DFT results

## isolated neutral Mg–Au atom pair, lowest-energy state found, separate α and β spatial orbitals
scalar-relativistic PBE0 results
remark: unlike r2SCAN's
net number of unpaired spins (0.45 Å apart): 1

## isolated neutral Cu–Re atom pair, lowest-energy state found, separate α and β spatial orbitals
scalar-relativistic MP2 results
remark: unlike r2SCAN's
net number of unpaired spins (1.3 Å apart): 2
net number of unpaired spins (1.4 Å apart): 2
net number of unpaired spins (1.6 Å apart): 6

## an isolated pair of neutral Fe and Sn atoms, lowest electronic state found, spin-unrestricted
scalar-relativistic ωB97M-V results
remark: unlike r2SCAN's
net number of unpaired spins (0.3 Å apart): 2
net number of unpaired spins (0.5 Å apart): 0.00
net number of unpaired spins (0.7 Å apart): 0.00
net number of unpaired spins (1 Å apart): 2
net number of unpaired spins (1.2 Å apart): 2

## isolated neutral Ti–Zr atom pair, lowest-energy state found, separate α and β spatial orbitals
scalar-relativistic MP2 results
remark: unlike r2SCAN's
net number of unpaired spins (0.45 Å apart): 0.00
net number of unpaired spins (1.2 Å apart): 2
net number of unpaired spins (1.3 Å apart): 2
net number of unpaired spins (1.4 Å apart): 2

## an isolated pair of neutral Na and Ge atoms, lowest electronic state found, spin-unrestricted
scalar-relativistic Hartree-Fock results
remark: unlike r2SCAN's
net number of unpaired spins (1.1 Å apart): 3
net number of unpaired spins (1.2 Å apart): 3

## isolated neutral S–Hf atom pair, lowest-energy state found, separate α and β spatial orbitals
scalar-relativistic r2SCAN results
net number of unpaired spins (0.6 Å apart): 0.00
net number of unpaired spins (0.7 Å apart): 0.00
net number of unpaired spins (0.8 Å apart): 0.00
net number of unpaired spins (0.9 Å apart): 2
net number of unpaired spins (1 Å apart): 2
net number of unpaired spins (1.2 Å apart): 4

## isolated neutral Rb–Sr atom pair, lowest-energy state found, separate α and β spatial orbitals
scalar-relativistic r2SCAN results
net number of unpaired spins (1.4 Å apart): 1
net number of unpaired spins (1.5 Å apart): 1
net number of unpaired spins (1.6 Å apart): 1
net number of unpaired spins (1.8 Å apart): 1
net number of unpaired spins (2 Å apart): 1
net number of unpaired spins (2.2 Å apart): 1

## an isolated pair of neutral Li and Cu atoms, lowest electronic state found, spin-unrestricted
scalar-relativistic PBE0 results
remark: unlike r2SCAN's
net number of unpaired spins (0.35 Å apart): 0.00
net number of unpaired spins (0.4 Å apart): 0.00
net number of unpaired spins (0.45 Å apart): 0.00
net number of unpaired spins (0.5 Å apart): 0.00

## an isolated pair of neutral F and Ir atoms, lowest electronic state found, spin-unrestricted
scalar-relativistic r2SCAN results
net number of unpaired spins (0.5 Å apart): 2
net number of unpaired spins (0.6 Å apart): 2
net number of unpaired spins (0.7 Å apart): 2
net number of unpaired spins (0.8 Å apart): 2
net number of unpaired spins (0.9 Å apart): 2
net number of unpaired spins (1 Å apart): 2

## isolated neutral O–Ag atom pair, lowest-energy state found, separate α and β spatial orbitals
scalar-relativistic r2SCAN results
net number of unpaired spins (0.2 Å apart): 1
net number of unpaired spins (0.25 Å apart): 1
net number of unpaired spins (0.3 Å apart): 1
net number of unpaired spins (0.35 Å apart): 1
net number of unpaired spins (0.4 Å apart): 1
net number of unpaired spins (0.45 Å apart): 1

## isolated neutral Tc–Ag atom pair, lowest-energy state found, separate α and β spatial orbitals
scalar-relativistic MP2 results
remark: unlike r2SCAN's
net number of unpaired spins (1.5 Å apart): 2
net number of unpaired spins (2 Å apart): 6
net number of unpaired spins (2.2 Å apart): 6

## isolated neutral Br–Zr atom pair, lowest-energy state found, separate α and β spatial orbitals
scalar-relativistic Hartree-Fock results
remark: unlike r2SCAN's
net number of unpaired spins (1.1 Å apart): 5
net number of unpaired spins (1.2 Å apart): 5
net number of unpaired spins (1.3 Å apart): 5
net number of unpaired spins (2.2 Å apart): 3